[r2SCAN] RbMnO4 (Pnma, No. 62): energy spacing of the two uppermost valence bands = 0.00 eV